PBE predicts that Ba1 Hf2 O6 Pb1 in P4/mmm ((001) plane strained biaxially by -2.4%, remaining dimensions unchanged) has a harmonic average of the effective mass of holes over crystal directions of 0.545 m₀, a total energy per atom referenced to zero strain of 22.51 meV/atom and a direction-averaged in-plane stress σ_ip (positive for tension) of -10.95 GPa.